First-principles data

1. monoclinic aluminium tantalate (AlTaO4) in P2_1, #4: GGA-PBEsol mean distance from the Al site to its 7 nearest neighbours 2.065 Å